First-principles data

With PBEsol, we obtain for an adsorbed silicon atom on the Ni/Si-terminated (110) facet of Ni3Si in the cubic L1_2 phase (ideal bulk truncation, energetically most favorable termination) (remark: the same calculation in r2SCAN missed its lab check on pure metals' adatoms) a migration barrier along [001] of 1.15 eV and a ΔEf + ΔEm for diffusive transport along [001], stoichiometric crystal at 300 °C of 2.26 eV.